Computed values

* adsorbed MoOF₄ on Mo(110) with preadsorbed C₂H₅ at 3.6 per nm², in-plane cell area 1.12 nm²: rev-vdW-DF2 (remark: this method missed its lab check on clean surfaces; the layer rearranges into a higher form than its reference, and a lower one may exist; it may split as it lands) adsorption energy, with more negative values meaning stronger binding -3.56 eV, change in adsorption energy relative to the clean surface (positive = weaker binding) 0.05 eV